First-principles data

PBEsol gives a substitutional cadmium impurity at the aluminum site (4-fold site) in Ca2Al2O5 (dicalcium aluminate) [Ima2] (1 in every 8 substituted) a substitution energy of 7.0 eV.

SevenNet-0 (machine-learned potential) predicts that Co4Ni4CuRu5 [Pm] has a bulk modulus of 209 GPa.